First-principles data

compound  case  theory  remark  result
amorphous Al2O3 film surface with an areal OH density of 7.2/nm²  MoO2Cl2 adsorbed on a full inhibitor layer of hexafluoroacetylacetone (enol) (bound by Hhfac + OH* → C5HO2F6* + H2O; 2.7 per nm²), surface cell area 1.11 nm², p = 10 Pa  transition-state theory on optB88-vdW//r2SCAN+rVV10  not checked against measurements; one patch of a glass that a learned potential made; the slab has a lower form; with estimated vibrations  log10 of the equilibrium fractional coverage by the intact molecule, ignoring reactions (400 °C) -9.0
Si0.5Ge0.5(100)-(2×1), with one H on each dimer atom  GeH4 adsorbed, 1.22 nm² cell, gas at 10 Pa  transition-state theory on HSE06-D3(BJ)//r2SCAN+rVV10  not checked against measurements; one random arrangement of the alloy  log10 of the equilibrium fractional coverage by the intact molecule, ignoring reactions (250 °C) -7.6
amorphous SiO2 film surface with an areal OH density of 4.1/nm²  tricarbonyl(cycloheptatriene)molybdenum adsorbed on a full inhibitor layer of butylphosphonic acid (bound by BuPO3H2 + OH* → PC4H10O3* + H2O; 3.4 per nm²), less one molecule per cell,, surface cell area 1.45 nm², p = 10 Pa  transition-state theory on r2SCAN+rVV10  not checked against measurements; one patch of a glass that a learned potential made; the slab has a lower form; with estimated vibrations  log10 of the equilibrium fractional coverage by the intact molecule, ignoring reactions (250 °C) -8.7
β-Si3N4(0001) with 6.0 OH/nm² and 6.0 NH/nm²  aniline adsorbed, surface cell area 1.50 nm², p = 10 Pa  transition-state theory on rev-vdW-DF2//r2SCAN+rVV10  not checked against measurements; the slab has a lower form  log10 of the equilibrium fractional coverage by the intact molecule, ignoring reactions (250 °C) -7.1
amorphous TiO2 with 4.1 OH per nm²  HfCl4 adsorbed on a full inhibitor layer of (dimethylamino)trimethylsilane (bound by SiMe3(NMe2) + H* → SiC3H9* + C2H7N; 3.4 per nm²), less one molecule per cell,, 1.46 nm² cell, gas at 10 Pa  transition-state theory on r2SCAN+rVV10  not checked against measurements; one patch of a glass that a learned potential made; with estimated vibrations  log10 of the equilibrium fractional coverage by the intact molecule, ignoring reactions (250 °C) 0.0
clean (0001) facet of Ru  H2O adsorbed on a full inhibitor layer of HCOOH (bound by HCOOH → CHO2* + ½ H2; 7.6 per nm²), surface cell area 1.57 nm², p = 10 Pa  transition-state theory on r2SCAN+rVV10  this method missed its lab check on layers' densities and losses  log10 of the equilibrium fractional coverage by the intact molecule, ignoring reactions (250 °C) -3.2
clean (110) facet of W  tricarbonyl(cycloheptatriene)molybdenum adsorbed on a full inhibitor layer of acetic acid (bound by AcOH → C2H3O2* + ½ H2; 7.4 per nm²), less one molecule per cell,, surface cell area 1.48 nm², p = 10 Pa  transition-state theory on optB88-vdW//r2SCAN+rVV10  not checked against measurements; with estimated vibrations  log10 of the equilibrium fractional coverage by the intact molecule, ignoring reactions (250 °C) -8.6
bare TiN(100)  MoCl5 adsorbed, 1.16 nm² cell, gas at 10 Pa  transition-state theory on rev-vdW-DF2//r2SCAN+rVV10  not checked against measurements  log10 of the equilibrium fractional coverage by the intact molecule, ignoring reactions (250 °C) 0.0
clean (110) facet of Mo  Mo(CO)6 adsorbed on a full inhibitor layer of butylphosphonic acid (bound by BuPO3H2 → PC4H10O3* + ½ H2; 5.9 per nm²), surface cell area 1.54 nm², p = 10 Pa  transition-state theory on rev-vdW-DF2//r2SCAN+rVV10  not checked against measurements; its electronic state is in doubt; with estimated vibrations  log10 of the equilibrium fractional coverage by the intact molecule, ignoring reactions (250 °C) -10.6
amorphous HfO2 with 6.7 OH per nm²  tetrakis(tert-butoxo)hafnium adsorbed on a full inhibitor layer of trimethoxy(propyl)silane (bound by Si(nPr)(OMe)3 + H* → SiC5H13O2* + CH4O; 2.5 per nm²), less one molecule per cell,, 1.19 nm² cell, gas at 10 Pa  transition-state theory on rev-vdW-DF2//r2SCAN+rVV10  not checked against measurements; crowded by its periodic images; one patch of a glass that a learned potential made; with estimated vibrations  log10 of the equilibrium fractional coverage by the intact molecule, ignoring reactions (250 °C) -8.1
bare Cu(111)  dicarbonyl(methylcyclopentadienyl)(nitrosyl)molybdenum adsorbed, 0.88 nm² cell, gas at 10 Pa  transition-state theory on optB88-vdW//r2SCAN+rVV10  not checked against measurements  log10 of the equilibrium fractional coverage by the intact molecule, ignoring reactions (250 °C) -7.0
amorphous Ta2O5 with 4.7 OH per nm²  MoCl5 adsorbed on a full inhibitor layer of aniline (bound by aniline + OH* → C6H6N* + H2O; 3.9 per nm²), 1.27 nm² cell, gas at 10 Pa  transition-state theory on HSE06-D3(BJ)//r2SCAN+rVV10  not checked against measurements; its electronic state is in doubt; one patch of a glass that a learned potential made; the adsorbed precursor is ionized, so this holds only at about one per cell; the slab has a lower form; with estimated vibrations  log10 of the equilibrium fractional coverage by the intact molecule, ignoring reactions (400 °C) -5.8
model of the native oxide film on cobalt, wurtzite CoO(0001) with bridging OH at a surface density of 5.7 nm⁻²  aniline adsorbed, surface cell area 1.40 nm², p = 10 Pa  transition-state theory on r2SCAN+rVV10  not checked against measurements; includes a rearrangement of the surface  log10 of the equilibrium fractional coverage by the intact molecule, ignoring reactions (250 °C) -0.5
amorphous MoO3 with 4.1 OH per nm² (a model of molybdenum's native oxide)  tetrakis(dimethylamido)hafnium adsorbed on a full inhibitor layer of acetic acid (bound by AcOH + OH* → C2H3O2* + H2O; 4.1 per nm²), 1.46 nm² cell, gas at 10 Pa  transition-state theory on optB88-vdW//r2SCAN+rVV10  not checked against measurements; a structure isn't fully relaxed; includes a rearrangement of the surface; one patch of a glass that a learned potential made; the reference layer relaxed to a lower form; with estimated vibrations  log10 of the equilibrium fractional coverage by the intact molecule, ignoring reactions (250 °C) -2.6